Computed values

Task: estimate the r2SCAN meta-GGA result for Rb3Na(BO3)2 [P-3m1].
Answer: net magnetization 0.00 μB per atom

Task: estimate the r2SCAN meta-GGA result for BaMgZnGa [R3m].
Answer: net magnetization 0.13 μB per atom

Task: estimate the r2SCAN meta-GGA result for V13Mn2 [P-1].
Answer: net magnetization 0.19 μB per atom

Task: estimate the r2SCAN meta-GGA result for Hf2TiAgN [P4/mmm].
Answer: net magnetization 0.00 μB per atom

Q: What does r2SCAN meta-GGA give for Sr3CaU2N6 [C2/m]?
A: The net magnetization is 0.00 μB per atom.

Task: estimate the r2SCAN meta-GGA result for MnFe3Te4 [Cm].
Answer: net magnetization 0.00 μB per atom

Task: estimate the r2SCAN meta-GGA result for SrRuO4F [C2/m].
Answer: net magnetization 0.00 μB per atom

Task: estimate the r2SCAN+U+rVV10 result for PbFe(TeO3)2 [C2/c].
Answer: net magnetization 0.40 μB per atom

Task: estimate the r2SCAN meta-GGA result for Zr2FeGe [P21/m].
Answer: net magnetization 0.00 μB per atom

Q: What does r2SCAN meta-GGA give for Cr4PuS8 [R-3m]?
A: The net magnetization is 0.77 μB per atom.

Q: What does r2SCAN+U give for NiCr3(OH)6Cl2 [R-3m]?
A: The net magnetization is 0.56 μB per atom.

Q: What does r2SCAN+U+rVV10 give for CoMn2Br6 [C2/m]?
A: The net magnetization is 0.00 μB per atom.

Task: estimate the r2SCAN meta-GGA result for AgNpO2(SeO3) [P21/c].
Answer: net magnetization 0.00 μB per atom

Task: estimate the r2SCAN meta-GGA result for Y3Co3Al4 [Pnma].
Answer: net magnetization 0.00 μB per atom

Task: estimate the r2SCAN+U result for LiNi2P3O10 [P21/m].
Answer: net magnetization 0.00 μB per atom

Task: estimate the r2SCAN meta-GGA result for Y2Sc4Ge3O2 [I4/mmm].
Answer: net magnetization 0.08 μB per atom

Task: estimate the r2SCAN meta-GGA result for Mn5Rh6Sb [Immm].
Answer: net magnetization 1.87 μB per atom

Task: estimate the r2SCAN+U+rVV10 result for K2InVBr6 [P-1].
Answer: net magnetization 0.00 μB per atom

Task: estimate the r2SCAN+U+rVV10 result for CaFe2I8 [C2/m].
Answer: net magnetization 0.00 μB per atom

Q: What does r2SCAN meta-GGA give for TiCo4Cu [F-43m]?
A: The net magnetization is 0.92 μB per atom.

Task: estimate the r2SCAN meta-GGA result for Ti2RuGa3 [P63/mmc].
Answer: net magnetization 0.00 μB per atom

Task: estimate the r2SCAN meta-GGA result for Fe4Ge [P-1].
Answer: net magnetization 2.07 μB per atom

Q: What does r2SCAN+rVV10 give for pyrite-type MnTe2?
A: The net magnetization is 0.00 μB per atom.

Task: estimate the r2SCAN meta-GGA result for FrNp2O6 [P-1].
Answer: net magnetization 0.00 μB per atom

Task: estimate the r2SCAN+U result for FeVO4 [I-4].
Answer: net magnetization 0.00 μB per atom

Task: estimate the r2SCAN+rVV10 result for CsPuGeSe4 [P-1].
Answer: net magnetization 0.71 μB per atom

Task: estimate the r2SCAN meta-GGA result for ScCo2B4 [Immm].
Answer: net magnetization 0.00 μB per atom

Task: estimate the r2SCAN meta-GGA result for NaTl2Cu2F6 [C2/m].
Answer: net magnetization 0.09 μB per atom

Task: estimate the r2SCAN+U result for NaAgMn2Cl6 [R3].
Answer: net magnetization 0.00 μB per atom

Task: estimate the r2SCAN+rVV10 result for MnInGaS4 [R3m].
Answer: net magnetization 0.00 μB per atom

Task: estimate the r2SCAN+U+rVV10 result for Rb2CuBrCl3 [Aea2].
Answer: net magnetization 0.14 μB per atom

Q: What does r2SCAN+rVV10 give for Rb3TlPa2Se6 [C2/m]?
A: The net magnetization is 0.00 μB per atom.